First-principles data

Task: estimate the a dielectric-dependent hybrid+SOC result for the β-Ga2O3/β-In0.25Al0.75GaO3 heterojunction (substrate: β-In0.25Al0.75GaO3(010)).
Answer: electron barrier from the first layer into the second 0.518 eV, calculated first layer's gap 5.050 eV and calculated second layer's gap 5.548 eV

Task: estimate the a dielectric-dependent hybrid+SOC result for the potassium tantalate/Sr0.5Ba0.5TiO3 heterojunction (substrate: NaTaO3(001)) (remark: this method failed a lab check: barrier for electrons).
Answer: electron barrier from the first layer into the second 0.014 eV

Task: estimate the HSE06+SOC result for the Al0.1875In0.8125P/Ga0.0625In0.9375P heterojunction (substrate: Al0.1875In0.8125P(001)).
Answer: electron barrier from the first layer into the second -0.252 eV, hole barrier from the first layer into the second -0.144 eV, calculated first layer's gap 1.822 eV and calculated second layer's gap 1.426 eV

Q: What does HSE06+SOC give for the ZnS0.375Se0.3125Te0.3125/Zn0.375Hg0.625Se heterojunction (substrate: InP(001))?
A: The electron barrier from the first layer into the second is -1.364 eV, the hole barrier from the first layer into the second is -0.009 eV, the calculated first layer's gap is 1.881 eV and the calculated second layer's gap is 0.507 eV.

Task: estimate the a dielectric-dependent hybrid+SOC result for the β-Al0.75In0.5Ga0.75O3/β-Ga1.75In0.25O3 heterojunction (substrate: β-Al0.75In0.5Ga0.75O3(−201)).
Answer: electron barrier from the first layer into the second -0.320 eV, calculated first layer's gap 4.957 eV and calculated second layer's gap 4.748 eV

Q: What does a dielectric-dependent hybrid+SOC give for the Ba0.5Pb0.5Hf0.75Ti0.25O3/potassium tantalate heterojunction (substrate: Ba0.5Pb0.5Hf0.75Ti0.25O3(001)) (remark: this method failed a lab check: barrier for electrons)?
A: The electron barrier from the first layer into the second is -0.556 eV.

Q: What does HSE06+SOC give for AlAs0.5P0.5/GaAs0.25P0.75 on GaP(001)?
A: The electron barrier from the first layer into the second is 0.553 eV, the hole barrier from the first layer into the second is -0.418 eV, the calculated first layer's gap is 1.852 eV and the calculated second layer's gap is 1.987 eV.

Task: estimate the HSE06+SOC result for the Al0.125In0.875P/InP0.9375As0.0625 heterojunction (substrate: InP(110)).
Answer: electron barrier from the first layer into the second -0.148 eV, hole barrier from the first layer into the second -0.076 eV, calculated first layer's gap 1.537 eV and calculated second layer's gap 1.313 eV

Task: estimate the HSE06+SOC result for the Cd0.5625Hg0.4375Te/Mg0.4375Cd0.5625Te heterojunction (substrate: CdTe(001)).
Answer: electron barrier from the first layer into the second 0.927 eV, hole barrier from the first layer into the second 0.497 eV, calculated first layer's gap 0.516 eV and calculated second layer's gap 1.941 eV

Task: estimate the HSE06+SOC result for the InP0.0625As0.9375/In0.875Ga0.125As0.5P0.5 heterojunction (substrate: GaSb(001)).
Answer: electron barrier from the first layer into the second 0.198 eV, hole barrier from the first layer into the second 0.041 eV, calculated first layer's gap 0.303 eV and calculated second layer's gap 0.542 eV

Q: What does HSE06+SOC give for the Al0.125In0.875P/In0.625Al0.375As0.9375P0.0625 heterojunction (substrate: InP(110))?
A: The electron barrier from the first layer into the second is -0.017 eV, the hole barrier from the first layer into the second is -0.313 eV, the calculated first layer's gap is 1.537 eV and the calculated second layer's gap is 1.207 eV.

Q: What does a dielectric-dependent hybrid+SOC give for the strontium stannate/BaGe0.75Ti0.25O3 heterojunction (substrate: BaGe0.75Ti0.25O3(001)) (remark: this method failed a lab check: barrier for electrons)?
A: The electron barrier from the first layer into the second is -0.519 eV.

Task: estimate the HSE06+SOC result for the Ga0.4375In0.5625As/Al0.9375Ga0.0625As0.5625Sb0.4375 heterojunction (substrate: InP(001)).
Answer: electron barrier from the first layer into the second 0.874 eV, hole barrier from the first layer into the second 0.073 eV, calculated first layer's gap 0.601 eV and calculated second layer's gap 1.548 eV

Q: What does HSE06+SOC give for the indium phosphide/Al0.25In0.75P heterojunction (substrate: In0.8125Al0.1875P(001))?
A: The electron barrier from the first layer into the second is 0.342 eV, the hole barrier from the first layer into the second is 0.171 eV, the calculated first layer's gap is 1.405 eV and the calculated second layer's gap is 1.918 eV.

Q: What does HSE06+SOC give for In0.875Al0.125As0.5P0.5/In0.75Ga0.25As on In0.75Ga0.25As(001)?
A: The electron barrier from the first layer into the second is -0.370 eV, the hole barrier from the first layer into the second is -0.228 eV, the calculated first layer's gap is 1.022 eV and the calculated second layer's gap is 0.423 eV.

Q: What does a dielectric-dependent hybrid+SOC give for the lead metastannate/calcium stannate heterojunction (substrate: PrScO3(001)) (remark: this method failed a lab check: barrier for electrons)?
A: The electron barrier from the first layer into the second is 0.256 eV.

Q: What does HSE06+SOC give for the Hg0.5Zn0.5S0.375Se0.625/MgSe0.75S0.25 heterojunction (substrate: InP(001))?
A: The electron barrier from the first layer into the second is 1.600 eV, the hole barrier from the first layer into the second is 1.015 eV, the calculated first layer's gap is 1.009 eV and the calculated second layer's gap is 3.623 eV.

Task: estimate the HSE06+SOC result for the In0.3125Al0.25Ga0.4375As0.25P0.75/Ga0.5In0.5P heterojunction (substrate: GaAs(110)).
Answer: electron barrier from the first layer into the second -0.159 eV, hole barrier from the first layer into the second 0.019 eV, calculated first layer's gap 2.085 eV and calculated second layer's gap 1.945 eV

Task: estimate the HSE06+SOC result for the Ga0.875Al0.125N/gallium nitride heterojunction (substrate: GaN(0001)).
Answer: electron barrier from the first layer into the second -0.128 eV, calculated first layer's gap 3.466 eV and calculated second layer's gap 3.223 eV

Q: What does HSE06+SOC give for the InSb0.1875As0.8125/Ga0.0625Al0.9375Sb heterojunction (substrate: In0.125Ga0.875Sb(001))?
A: The electron barrier from the first layer into the second is 1.405 eV, the hole barrier from the first layer into the second is -0.010 eV, the calculated first layer's gap is 0.108 eV and the calculated second layer's gap is 1.503 eV.

Task: estimate the HSE06+SOC result for the Al0.4375Ga0.5625As0.4375Sb0.5625/AlSb0.1875As0.8125 heterojunction (substrate: InP(001)).
Answer: electron barrier from the first layer into the second -0.315 eV, hole barrier from the first layer into the second 0.522 eV, calculated first layer's gap 1.284 eV and calculated second layer's gap 1.491 eV

Q: What does HSE06+SOC give for GaAs/AlAs on AlAs0.8125P0.1875(001)?
A: The electron barrier from the first layer into the second is 0.018 eV, the hole barrier from the first layer into the second is 0.593 eV, the calculated first layer's gap is 1.324 eV and the calculated second layer's gap is 1.936 eV.
In experiments on the interface of AlAs with GaAs, the valence band offset is 0.53 eV (GaAs's edge is the higher, difference of averaged experimental offsets). In experiments on the interface of GaAs with AlAs, the conduction band offset is 0.29 eV (AlAs's edge is the higher, 300 K).

Task: estimate the HSE06+SOC result for the Mg0.5625Zn0.4375Se/Cd0.8125Mg0.1875S0.5Se0.5 heterojunction (substrate: InP(110)).
Answer: electron barrier from the first layer into the second -0.655 eV, hole barrier from the first layer into the second -0.097 eV, calculated first layer's gap 2.787 eV and calculated second layer's gap 2.036 eV

Task: estimate the HSE06+SOC result for AlAs0.5Sb0.5/In0.375Al0.375Ga0.25As on InP(001).
Answer: electron barrier from the first layer into the second -0.519 eV, hole barrier from the first layer into the second 0.124 eV, calculated first layer's gap 1.566 eV and calculated second layer's gap 1.171 eV